DFT results

Formula & Functional & Pb-L bond length (L bound through O) [Å] & IAO atomic charge at the Pb centre [e] & Central-atom Pb charge from Bader charge analysis [e] \\
\hline
gaseous Pb(OMe)4 & PBE0-D3(BJ) & 2.058 & 1.66 & 2.05 \\
gaseous Pb(OiPr)4 & PBE0-D3(BJ) & 2.069 & 1.55 & 2.02 \\